CaMgSc4In6 [C2/m] was studied in optB88-vdW (remark: doubtful: it includes the strain energy of another functional's geometry), where its energy of mixing from MgSc2In3 and CaSc2In3 in the Cmmm structure equals 13.65 meV/atom.